With r2SCAN, we obtain for Hf2ZrPd4As4 (space group Pm) a bulk modulus B_0 of 135 GPa. Calculations on La4Rh2Pd5 (space group P2/m) with r2SCAN yield a bulk modulus B_0 of 96 GPa. With r2SCAN, we obtain for Cu10Sb3 (space group P63/m) a bulk modulus B_0 of 115 GPa. Calculations on CoMn2FeN4 (space group I-4) with r2SCAN yield a bulk modulus B_0 of 168 GPa. With r2SCAN, we obtain for Ti3InO (space group Cmcm) a bulk modulus B_0 of 141 GPa. Calculations on La3Co2Si4 (space group C2/m) with r2SCAN yield a bulk modulus B_0 of 83 GPa. With r2SCAN, we obtain for Ba2Ti7O16 (space group R-3) a bulk modulus B_0 of 202 GPa. With r2SCAN+rVV10, we obtain for C32H32ClN4O4Ru2 (space group I-4) a bulk modulus B_0 of 16 GPa.